DFT results

1. Rb3NbS4 [Pnma]: r2SCAN+rVV10 electron effective mass m_e* along the a direction 1.7 m₀, electron effective mass m_e* along the c direction 2.7 m₀, electron effective mass along b 3.6 m₀